When a Si atom (in Cl3Si; bonded to 3 Cl, and to As of the surface) of reacted SiCl4 (split into Cl3Si (on As) and Cl (on Ga)) on bare In$_{0.5}$Ga$_{0.5}$As(110) surface (adsorbed at a surface density of 0.69 × 10¹⁴ per cm²) is calculated with HSE06 ΔSCF on r2SCAN+rVV10 geometries (remark: its lab check passed, but had no case like this; the alloy is an ordered stand-in; other products may be lower), the core-level Si 2p3/2 binding energy (from the vacuum level of the adsorbate-free surface, calibrated to one measured line) is 107.76 eV.
We ran r2SCAN on NaCl-type AlN with 6.25% Mg and 2.08% Mo substitution on the cation sublattice (cell and ions relaxed to zero stress, single Al$_{44}$Mg$_{3}$MoN$_{48}$ SQS cell) (remark: the same calculation in HSE06 missed its lab check) and found that its theoretical band gap (counting any defect levels) is 1.04 eV.
We ran r2SCAN on wurtzite CdSe (P63mc) with an Cl-for-Se substitution level of 2.78%, 4.9×10²⁰ per cm³ (neutral dopant repeated periodically, cell clamped at the dopant-free r2SCAN+rVV10 lattice, SO coupling ignored) (remark: the same calculation in HSE06 missed its lab check) and found that its theoretical change in the band gap (undoped host with as many electrons in jellium) is -0.014 eV, its rise of the absorption edge (undoped host with as many electrons in jellium) is 1.230 eV, its optical effective mass (undoped host with as many electrons in jellium) is 0.332 m_e and its unscreened plasma energy (undoped host with as many electrons in jellium) is 1.42 eV.
We ran RPBE on r2SCAN geometries on vacancy-mediated migration of Ta in cubic AlSc in Pm$\bar{3}$m, cubic (substituting for Sc, as a complex with a vacant Sc site) (remark: the same calculation in r2SCAN missed its lab check) and found that its activation energy of diffusion at a fixed vacancy concentration is 1.44 eV.